{"compound": "low-density non-crystalline InGaZnO₄ (mass density 4.75 g/cm³)", "system": "In atom (neighbours O at 2.08, 2.10, 2.11, 2.12 and 2.27 Å; nearest metal Zn at 3.00 Å), sample 8, generated by quenching, no defect introduced", "method": "HSE06 ΔSCF on r2SCAN geometries", "remark": "not checked against measurements; a learned potential made the glass", "In 3d core-level binding energy shift relative to the In average in the defect-free film [eV]": -0.12}